1. La8AgAuAl2 (I4/mmm): DFT-r2SCAN (remark: doubtful: the cell and its end members may not have kept one structure) energy of mixing from La4AgAl and La4AuAl in the P4/mmm structure -8.592 meV/atom